r²SCAN predicts that the (100) surface of orthorhombic AlGaK2TeSe3 in Cmmm has an ionization potential of 3.89 eV.
r²SCAN gives the (100) surface of orthorhombic AlKP2 in C222_1 an ionization potential of 2.00 eV.
r2SCAN+rVV10 predicts that the (102) surface of CdBe3Se4 in I-42m has an ionization potential of 6.17 eV.
r²SCAN predicts that the (011) surface of orthorhombic TiGa2O5 in Cmcm has an ionization potential of 7.09 eV.
r²SCAN gives the (0001) surface of CsPd2Te3 in R-3m an ionization potential of 3.24 eV.
r2SCAN+rVV10 gives the (100) surface of tetragonal Cd2GeTe4 in P-42m an ionization potential of 4.81 eV.
r²SCAN predicts that the (102) surface of tetragonal In2ZnGeN4 in I-42m has an ionization potential of 5.25 eV.
r2SCAN+U+rVV10 gives the (001) surface of CuO2 in Pbca an ionization potential of 5.86 eV.
r²SCAN gives the (100) surface of monoclinic Ga5Sc3O12 in P2_1/m an ionization potential of 6.69 eV.
r2SCAN+U gives the (101) surface of tetragonal TiBa3O5 in P4/ncc an ionization potential of 4.18 eV.
r2SCAN+rVV10 gives the (0001) surface of rhombohedral Bi2Se3 in R-3m an ionization potential of 5.89 eV.
r²SCAN predicts that the (102) surface of tetragonal MgSrSbF in P4/nmm has an ionization potential of 3.64 eV.
r²SCAN gives the (110) surface of Pt2Bi2O7 pyrochlore an ionization potential of 5.04 eV.
r2SCAN+U+rVV10 predicts that the (01-1) surface of triclinic VFeO4 in P-1 has an ionization potential of 7.28 eV.
r²SCAN gives the (010) surface of orthorhombic InCl in Cmcm an ionization potential of 4.53 eV.
r²SCAN gives the (011) surface of monoclinic AgLa3O6 in P2/m an ionization potential of 5.61 eV.
r²SCAN gives the (001) surface of tetragonal CaCs2Cl4 in I4/mmm an ionization potential of 6.45 eV.
r²SCAN gives the (001) surface of orthorhombic AuPtBaCs in Pmmn an ionization potential of 1.52 eV.
r²SCAN predicts that the (110) surface of orthorhombic Lu2ThC5N10 in Pmmm has an ionization potential of 6.17 eV.
r²SCAN gives the (100) surface of Sr3La2Te2O12 in P21/c an ionization potential of 4.55 eV.
r²SCAN predicts that the (101) surface of Nd2CuInS5 in Pnma (remark: 4f levels left out) has an ionization potential of 5.17 eV.
r²SCAN predicts that the (110) surface of triclinic MoMgCa2O6 in P-1 has an ionization potential of 5.22 eV.
r2SCAN+rVV10 gives the (110) surface of tetragonal AlInMgS4 in P4_122 an ionization potential of 5.96 eV.
r2SCAN+rVV10 predicts that the (110) surface of Y2Pd2O7 in Fd-3m has an ionization potential of 3.78 eV.